Calculations on AgZn<sub>3</sub>Al [Cm, #8] with DFT (r2SCAN) yield a G of 27.4 GPa, a modulus of elasticity in tension of 74.9 GPa, a Poisson coefficient of 0.37, a crystallographic density D<sub>x</sub> of 7.25 g/cm3, a bulk modulus (K) of 93.0 GPa and a Ranganathan–Ostoja-Starzewski anisotropy index of 0.61.

With DFT (r2SCAN), we obtain for Sr<sub>3</sub>Al<sub>2</sub>Ge<sub>4</sub> [C2/m, #12] a G of 37.1 GPa, a modulus of elasticity in tension of 89.7 GPa, a Poisson coefficient of 0.21, a crystallographic density D<sub>x</sub> of 4.56 g/cm3, a bulk modulus (K) of 50.8 GPa and a Ranganathan–Ostoja-Starzewski anisotropy index of 0.55.